Formula	Space group	System	Theory	Remark	Result	experiment
cubic NiCuSi	F4̄3m	neutral Si vacancy, supercell size: 24 atoms	DFT-PBEsol	-	density of states within about 0.4 eV of the Fermi energy 0.537 states/eV per atom	-
cubic Fe₃Al	Fm3̄m	Sn substitutional on Al, 1 out of 8	DFT-PBEsol	-	density of states within about 0.4 eV of the Fermi energy 0.952 states/eV per atom; spin polarization ratio near the Fermi energy -26.78 %; M_tot per cell 46.12 μ_B; highest spin moment of any atom 2.382 μ_B	-
W2B	I4/mcm	Mo substituting for W, 1 in 16	DFT-r2SCAN	-	density of states within about 0.4 eV of the Fermi energy 0.508 states/eV per atom	-
hexagonal ordered Ta₀.₅Nb₀.₅C	P6̄	N substitutional on C (next to 3 Nb and 2 Ta), 16.7% N doping	DFT-PBEsol	doubtful: the cell's symmetry or starting geometry may have kept it from a lower structure	density of states within about 0.4 eV of the Fermi energy 0.503 states/eV per atom	-
HfZr2MoB8	Pmmm	-	RPBE	-	density of states within about 0.4 eV of the Fermi energy 0.241 states/eV per atom	-
tetragonal Ni₃Zn₂Al	P4/mmm	-	DFT-PBE	-	density of states within about 0.4 eV of the Fermi energy 0.463 states/eV per atom	-
tetragonal PtCoCu₄Ni₂	P4/mmm	-	r2SCAN+rVV10	-	density of states within about 0.4 eV of the Fermi energy 0.772 states/eV per atom; spin polarization ratio near the Fermi energy -40.76 %; highest spin moment of any atom 2.120 μ_B	-
HfTiSi4	Amm2	-	optB88-vdW	-	density of states within about 0.4 eV of the Fermi energy 0.271 states/eV per atom	-
A15 V₃Ir	Pm3̄n	-	DFT (LDA)	-	density of states within about 0.4 eV of the Fermi energy 0.793 states/eV per atom	-
cubic Ru	Fm3̄m	substitutional Zn dopant, 1 out of 27	DFT-PBE	-	density of states within about 0.4 eV of the Fermi energy 1.051 states/eV per atom	-
Cu3PAs	Pmm2	-	DFT-PBEsol	-	density of states within about 0.4 eV of the Fermi energy 0.484 states/eV per atom	-
hexagonal NbW₂CN₂	P6̄m2	-	DFT-PBEsol	-	density of states within about 0.4 eV of the Fermi energy 0.272 states/eV per atom	-
rhombohedral AgInTe₂	R3̄m	Hg substitutional on In, 1 out of 7	DFT (LDA)	-	density of states within about 0.4 eV of the Fermi energy 0.493 states/eV per atom	-
rhombohedral Zr₄VC₅	R3̄m	B substitutional on C (site 2 of 3), 20% B doping	DFT-PBEsol	-	density of states within about 0.4 eV of the Fermi energy 0.343 states/eV per atom	-
tetragonal TaSTe	I4̄m2	neutral Ta vacancy, supercell size: 24 atoms	r2SCAN+SOC	-	density of states within about 0.4 eV of the Fermi energy 0.465 states/eV per atom	-
rhombohedral Ti₂CN	R3̄m	neutral interstitial O, supercell size: 28 atoms	DFT-PBE	-	density of states within about 0.4 eV of the Fermi energy 0.295 states/eV per atom	-
cubic Al	Fm3̄m	-	optB88-vdW	-	density of states within about 0.4 eV of the Fermi energy 0.412 states/eV per atom; Voigt–Reuss–Hill shear modulus 19.26 GPa; isotropic Young's modulus in the Voigt–Reuss–Hill (VRH) scheme 52.88 GPa; elastic modulus C11 91.62 GPa; elastic modulus C12 58.27 GPa; elastic modulus C44 21.20 GPa	shear modulus 27 GPa (fcc), Young's modulus 70 GPa (thin rod), C11 108 GPa (fcc, single crystal, 298 K), C12 61.3 GPa (cubic, single crystal, 298 K), C44 28.5 GPa (single crystal, 293 K, ultrasonic)
orthorhombic Zr₂TaNb₅N₅	Pmm2	Sb substitutional on Nb (site 4 of 5), 1 out of 10	DFT-PBEsol	-	density of states within about 0.4 eV of the Fermi energy 0.519 states/eV per atom	-
orthorhombic ordered TiSi₀.₅Ge₀.₅	Pmmm	-	SCAN	-	density of states within about 0.4 eV of the Fermi energy 0.567 states/eV per atom	-
orthorhombic Nb₂CuAl	Pmmm	Ga substitutional on Al, doped with 25% gallium and biaxially strained by -0.5% in the (001) plane (tetragonal {100})	DFT-PBEsol	-	density of states within about 0.4 eV of the Fermi energy 0.641 states/eV per atom	-
TaMoSe4	P-6m2	Bi substituting for Se (next to 3 Ta), 1 in 16	optB86b-vdW	-	density of states within about 0.4 eV of the Fermi energy 0.311 states/eV per atom	-
rutile VO₂	-	F substitutional on O, 6.25% F doping	DFT-PBEsol	-	density of states within about 0.4 eV of the Fermi energy 0.500 states/eV per atom; spin polarization ratio near the Fermi energy 71.48 %; M_tot per cell 8.93 μ_B; highest spin moment of any atom 0.930 μ_B	-
tetragonal Ge₃C	P4̄m2	neutral antisite C on the Ge sublattice (next to 4 Ge), supercell size: 32 atoms	RPBE	-	density of states within about 0.4 eV of the Fermi energy 0.124 states/eV per atom	-
orthorhombic Hf₂Ti₂NbC₃N₂	Imm2	-	r2SCAN+rVV10	-	density of states within about 0.4 eV of the Fermi energy 0.297 states/eV per atom	-
A15 Cr₃Ir	-	Au substitutional on Ir, 12.5% Au doping	DFT-PBE	doubtful	density of states within about 0.4 eV of the Fermi energy 1.407 states/eV per atom	-
tetragonal AgF	I4/mmm	-	SCAN	-	density of states within about 0.4 eV of the Fermi energy 0.116 states/eV per atom	-
Hf2ZrC3	P2/m	B substituting for C (site 1 of 4), 16.7% B	rSCAN	-	density of states within about 0.4 eV of the Fermi energy 0.214 states/eV per atom	-
CuZr	Pm-3m	-	DFT-r2SCAN	-	density of states within about 0.4 eV of the Fermi energy 1.100 states/eV per atom	-
cubic LuCu₅	F4̄3m	neutral Cu vacancy (16-fold site), supercell size: 24 atoms	DFT-PBE	-	density of states within about 0.4 eV of the Fermi energy 0.468 states/eV per atom	-
monoclinic NbWTi₂O₈	Pm	-	DFT-PBE	-	density of states within about 0.4 eV of the Fermi energy 0.457 states/eV per atom	-
orthorhombic Li₂CoNiO₄	Imma	-	vdW-DF-C09	-	density of states within about 0.4 eV of the Fermi energy 0.307 states/eV per atom; spin polarization ratio near the Fermi energy 65.40 %; highest spin moment of any atom 0.795 μ_B	-
TiNbAlC	P-3m1	-	DFT-PBE	-	density of states within about 0.4 eV of the Fermi energy 0.353 states/eV per atom	-